DFT results

With DFT-LDA, we obtain for GaRhFeZr(110) surface (F-43m) (slab thickness = 8.6 Å) a workfunction of 4.27 eV.
With SCAN+rVV10, we obtain for Co2YSi2(100) surface (I4/mmm) (slab thickness = 11.5 Å) a workfunction of 4.34 eV.
With r²SCAN, we obtain for Sc8Y(110) surface (I4/mmm) (slab thickness = 20.7 Å) a workfunction of 2.82 eV.
With r²SCAN, we obtain for Zn6NbTi5(001) surface (Immm) (slab thickness = 17.8 Å) (remark: doubtful) a workfunction of 3.82 eV.
With WC, we obtain for In2TeSe(11-20) surface (R-3m) (slab thickness = 4.2 Å) a workfunction of 4.85 eV.
With TM, we obtain for GaPt2CaSi(100) surface (P4/nmm) (slab thickness = 6.2 Å) a workfunction of 3.96 eV.
Calculations on PbPdYb(10-10) surface (P-62m) (slab thickness = 13.5 Å) with GGA-PBEsol yield a workfunction of 3.42 eV.
Calculations on a thin (001)-oriented layer of W8Ta2Ti (film thickness ~14 Å, plane indexed on the ordered lattice, Nb replacing the outermost W atoms) with GGA-PBEsol yield a workfunction of 3.83 eV.
With HSE, we obtain for Sn2Ag2Mg2Sr(10-10) surface (R-3m) (slab thickness = 5.4 Å) a workfunction of 3.32 eV.
Calculations on the (100) surface of TiVC (I-4m2) (8.2 Å film) with GGA-PBEsol yield a workfunction of 3.88 eV.
Calculations on AlPt2MgBa(100) surface (I-4m2) (slab thickness = 8.6 Å) with DFT-LDA yield a workfunction of 2.96 eV.
With HSE, we obtain for the (110) facet of palladium silicide (Pd2Si) (Fm-3m) (slab thickness = 12.0 Å) a workfunction of 4.82 eV. As measured, Pd2Si (P-62m) has a work function of 5.1 eV (approximate mid-value of reported values).
Calculations on a thin (11-20)-oriented layer of In2AgNi2 (thickness ≈ 9 Å) with r²SCAN yield a workfunction of 4.41 eV.
With WC, we obtain for the (110) surface of Mg2ZrTi (P4mm) (4.2 Å film) a workfunction of 3.50 eV.
Calculations on a two-dimensional crystal of silicon telluride (Si2Te3) with DFT-LDA yield a workfunction of 4.91 eV.
With HSE, we obtain for Zn2Rh2Mg(100) surface (P4/mbm) (slab thickness = 3.4 Å) a workfunction of 4.22 eV.